According to r2SCAN+rVV10//rev-vdW-DF2, Ru(tmm)(CO)3 adsorbed on Ru(10-15) precovered with 8.9 O per nm² (1.69 nm² cell, tmm: trimethylenemethane) (remark: the same calculation in rev-vdW-DF2 missed its lab check on clean surfaces; the layer rearranges into a higher form than its reference, and a lower one may exist; an adsorbed state may be short-lived; the layer has a lower arrangement that the search missed; the search may have missed a lower arrangement of the layer) has an adsorption energy (negative if bound) of -3.41 eV.

At the RPBE//rev-vdW-DF2 level, H$_{2}$O on Mo(321) with 2.7 preadsorbed CH$_{2}$CHCH$_{2}$ per nm² (1.11 nm² surface supercell) (remark: the same calculation in rev-vdW-DF2 missed its lab check on clean surfaces; the layer rearranges into a higher form than its reference, and a lower one may exist) shows an adsorption energy (negative if bound) of 0.04 eV and a change in adsorption energy from the clean surface (positive if weaker) of 0.51 eV.

According to r2SCAN+rVV10//rev-vdW-DF2, Ir(Me-amd)(CO)2 adsorbed on Ir(111) precovered with 11.2 Al per nm² (1.61 nm² cell, Me-amd: N,N'-dimethylacetamidinate) (remark: the same calculation in rev-vdW-DF2 missed its lab check on clean surfaces; the surface itself rearranges; an adsorbed state may be short-lived; the search may have missed a lower arrangement of the layer) has an adsorption energy (negative if bound) of -4.65 eV.

At the RPBE//rev-vdW-DF2 level, SiH$_{3}$N(CH$_{3}$)$_{2}$ adsorbed on the Co/Si-terminated CoSi$_{2}$(110) surface (remark: the same calculation in rev-vdW-DF2 missed its lab check; an adsorbed state has a lower form, perhaps behind a barrier) shows an adsorption energy (negative if bound) of 0.11 eV and a formation energy (against CH4(g), NH3(g), SiH4(g) and H2(g)) of 2.24 eV.

At the optB88-vdW//rev-vdW-DF2 level, H$_{2}$O on EtCp-precovered Rh(211) (1.7 EtCp/nm²) (1.78 nm² surface supercell) (remark: the same calculation in rev-vdW-DF2 missed its lab check on clean surfaces) shows an adsorption energy (negative if bound) of -0.62 eV.

At the rev-vdW-DF2 level, Si3H8 adsorbed on Si-terminated Mo3Si(110) precovered with 8.9 Cl per nm² (1.35 nm² cell) (remark: this method missed its lab check on clean surfaces) shows an adsorption energy (negative if bound) of -0.38 eV.